First-principles data

According to harmonic transition-state theory on r2SCAN+rVV10//rev-vdW-DF2, N$_{2}$H$_{4}$* dissociation to 2 NH$_{2}$* on Ir(100) (remark: the same calculation in rev-vdW-DF2 missed its lab check on barriers) has a 200 °C forward rate constant, log10(k/s⁻¹) of 10.2, a 300 °C forward rate constant, log10(k/s⁻¹) of 10.8, a 400 °C forward rate constant, log10(k/s⁻¹) of 11.2, a log10 of the reverse rate constant in s⁻¹ at 300 °C, per site at unit coverages of -9.3 and a base-10 logarithm of the reactive sticking coefficient at 300 °C of 0.0. At the r2SCAN+rVV10 level, the band of the antisymmetric Si-H stretch of SiH2 bonded to C and Si (one mode per cell) at the reacting site after the step SiH3CH3(g) → SiH2CH3* + H* (at an adatom and the nearest rest atom (bare Si and bare Si)) on clean Si(111)-2×2 with adatoms (1.5 nm² cell) (remark: not checked against measurements; the product may have lower forms) shows an IR band intensity per simulation cell (electric field along the surface normal) of 0.4 km/mol. At the r2SCAN+rVV10 level, an N atom (bonded to 2 C and Hf, and to Cu of the surface; one of 3 alike) of intact adsorbed HfCp(NMe2)3 on bare Cu(100) slab (surface coverage 0.99 nm⁻²) shows a smallest bonded N–C distance of 1.46 Å, a longest N-C bond distance of 1.47 Å, a bond length d(N-Hf) of 2.16 Å, a nitrogen–copper bond distance to the surface of 2.14 Å and a height z (z = 0 at the top heavy atom of the adsorbate-free surface) of 2.4 Å. At the r2SCAN on r2SCAN+rVV10 geometries level, an O atom (in CHCoO2; bonded to C and Co; one of 2 alike) of the adsorbed product of the step O-Co(C5H5)* + HCOOH → O-Co(O2CH)* + CpH (earlier: CoCp2 binds at O-H and loses Cp as CpH) on α-cristobalite SiO$_{2}$(101) with 4.9 Q³ silanols/nm² (surface coverage 0.61 nm⁻²) (remark: the product may have lower forms) shows a Bader charge on O in the ground state of -1.20 e, a final-state Bader charge of O, including the core-hole charge of -0.68 e, a gain in QTAIM electron population of the adsorbate due to the core hole (exaggerates the charge transfer) of 0.20 and an initial-state O 1s CLS range over like atoms (max − min) of 0.10 eV. At the r2SCAN+rVV10 level, a Ni interstitial in rock-salt lead(II) sulfide (remark: a lower state may be missing) shows a no. of unpaired e⁻ (charge +2) of 2, a no. of unpaired e⁻ (charge +1) of 1, a no. of unpaired e⁻ (charge 0) of 0.0, a μ_Ni in the PAW sphere at defect charge state q = +2 of 1.22 μ_B and a μ_Ni in the PAW sphere at defect charge state q = +1 of 0.77 μ_B. According to ωB97M-V//ωB97X-D3(BJ), the gas-phase dissociation LaCl2(OtBu) → LaCl(OtBu) + Cl (remark: not checked against measurements) has a bond strength (BDE, 0 K) of 5.39 eV. At the binary-encounter-Bethe (BEB) theory on G0W0 levels//ωB97X-D3(BJ) level, gaseous AlCl(OMe) (name: chloro(methoxo)aluminium) (remark: not checked against measurements) shows a total EI cross section (70 eV) of 11.2 Å², a total EI cross section (100 eV) of 10.8 Å², a total EI cross section (200 eV) of 8.43 Å², a total EI cross section (500 eV) of 4.88 Å² and a total EI cross section (1000 eV) of 2.94 Å². At the ωB97M-V//ωB97X-D3(BJ) level, an intermediate of the gas-phase ligand exchange Ni(CH2CHCH2)Cp + SiF4 → NiCpF + SiF3CH2CHCH2 (2S+1 = 1, both reactant-side and product-side bonds present) (remark: not checked against measurements) shows an enthalpy at 298 K with respect to the infinitely separated reactants of 53.6 kJ mol⁻¹.